Calculated properties

At the LDA level, orthorhombic In<sub>2</sub>Ti(100) surface [Cmmm] (slab thickness = 8.5 Å) (remark: doubtful: it includes the strain energy of another functional's geometry) shows a surface energy of 1.24 J/m2.